DFT results

ordered Ga0.75Al0.25N (Pm) | r2SCAN meta-GGA | cell volume per atom: 11.1 Å³/atom
cobalt aluminum oxide (CoAlO3) (R32) | r2SCAN meta-GGA | cell volume per atom: 8.5 Å³/atom
Hf2CuAg2NaO6 (C2/m) | r2SCAN meta-GGA | cell volume per atom: 14.2 Å³/atom
Cu5AuGe5BO18 (P1) | r²SCANh | cell volume per atom: 16.2 Å³/atom